## MnRh3Pt in #11, (010) surface, thickness t = 7.6 Å
BEEF-vdW results
remark: not the ground state
DOS near E_F (about ±0.2 eV): 1.412 states/eV per atom
spin polarization near E_F: 16.29 %
largest single-site spin moment (m_max): 3.828 μ_B

## MgZnSiO4 in #8
rigid-ion Morse (force field) results
bulk modulus B_0: 119 GPa

## Mo2Cr3Fe in R-3m, neutral Cr-on-Fe antisite, 24-atom cell, from the pure elements
SevenNet-0 (machine-learned potential) results
energy of formation: 0.24 eV

## Ta4Nb3WIr2 in Amm2
rMS-RPBEl results
remark: doubtful: it includes the strain energy of another functional's geometry
formation enthalpy: -0.29 eV per atom

## Ag6Al5 in #8, Ge at the Al position (next to 4 Ag and 8 Al), 1/15 substitution
LDA results
remark: doubtful: it includes the strain energy of another functional's geometry
substitutional energy: 0.47 eV

## Hf2TiN3 in P21/m, (100) surface, 5.4 Å film
r2SCAN results
surface energy σ: 2.70 J/m^2

## NiYb in #62, (010) surface, thickness t = 9.7 Å
r2SCAN results
surface energy σ: 1.23 J/m^2

## Sc2In3GaN6 in C2/m, (100) surface, 9.6 Å film
EV93 results
remark: doubtful
WF: 3.50 eV